{"formula": "Y2CuN", "sg": "Cmcm, orthorhombic", "xc": "r²SCAN", "nearest neighbours (Y–N) [Å]": 2.39, "nearest neighbours (Cu–Cu) [Å]": 2.70}
{"formula": "Na3AgBr4", "sg": "Pm-3m, cubic", "xc": "r2SCAN+rVV10 shifted to the HSE06 gap", "onset of direct absorption at 10 per μm [eV]": 4.61, "direct absorption at 589 nm [per μm]": 0.00, "efficiency of an ideal solar cell 0.5 μm thick by direct absorption [%]": 0.0}
{"formula": "TaCoNiGa", "sg": "F-43m", "xc": "r²SCAN", "formation energy [eV/atom]": -0.32}
{"formula": "Ti3SIBr6", "sg": "P3m1, trigonal", "xc": "HSE", "computed least direct gap [eV]": 2.14, "computed band gap with spin-orbit coupling [eV]": 1.90}
{"formula": "Mg4NiIrIn2", "sg": "P-6m2", "xc": "r²SCAN", "field gradient Vzz (Ni) [×10²¹ V/m²]": -0.48, "field gradient's asymmetry (Ni)": 0.00, "quadrupole coupling size (Ni) [MHz]": 1.87, "highest NQR line (Ni) [MHz]": 0.936}
{"formula": "Zr3BBi", "sg": "Cmcm, orthorhombic", "xc": "r²SCAN", "interband ε2 (3 eV)": 14, "interband ε2 (5 eV)": 11}
{"formula": "YBiSn2O7", "sg": "Imma", "case": "119Sn Mössbauer spectrum", "xc": "r²SCAN", "mean isomer shift against CaSnO3 or SnO2 [mm/s]": 0.12}
{"formula": "Rh4PdIn5", "sg": "P4/mmm, tetragonal", "xc": "r²SCAN", "shear modulus [GPa]": 51.1, "Young's modulus [GPa]": 139, "Poisson ratio": 0.36, "density [g/cm³]": 10.9, "hydrostatic bulk modulus [GPa]": 163, "universal anisotropy index": 2.2}
{"formula": "PdPtAg4", "sg": "Pmmm, orthorhombic", "xc": "r²SCAN", "states at the Fermi level per eV per atom of its element (Pd 4d)": 0.25, "states at the Fermi level per eV per atom of its element (Pt 5d)": 0.36, "states at the Fermi level per eV per atom of its element (Ag 4d)": 0.048}
{"formula": "Mg(OH)F", "sg": "P212121", "xc": "r2SCAN shifted to the HSE06 gap", "refractive index at long wavelengths": 1.48, "electronic permittivity": 2.19, "refractive index at 589 nm": 1.49, "birefringence at long wavelengths": 0.020, "birefringence at 589 nm": 0.020, "Abbe number": 99}
{"formula": "Ti6C2O2N", "sg": "C2/m, monoclinic", "xc": "r²SCAN", "absorption of a small sphere in water (400 to 700 nm) [μm²/μm³]": 24, "absorption of a small sphere in water (700 to 1350 nm) [μm²/μm³]": 5.0}
{"formula": "Ba3ZnGa", "sg": "Cmcm", "xc": "r2SCAN+rVV10", "field gradient Vzz (Zn) [×10²¹ V/m²]": -0.35, "field gradient's asymmetry (Zn)": 0.60, "quadrupole coupling size (Zn) [MHz]": 1.02, "highest NQR line (Zn) [MHz]": 0.289, "field gradient Vzz (Ga) [×10²¹ V/m²]": 0.89, "field gradient's asymmetry (Ga)": 0.14}